At the DFT (r2SCAN) level, cubic LiScNiGa (F4̄3m) shows a net magnetic moment of 0.00 μB/atom.